## β-Ga2O3 [C2/m], C on O's site next to Ti on Ga's site, charge -1, on the O site with 4 Ga at 1.87 to 2.07 Å and the Ga site with 6 O at 1.94 to 2.07 Å, atom: Ga with 5 O at 1.94 to 2.35 Å and 1 C at 1.95 Å, 2.0 Å from the defect
r²SCAN results
net Bader charge on Ga in the ground state: 1.81 e
defect-induced change in the Bader charge on gallium: -0.19 e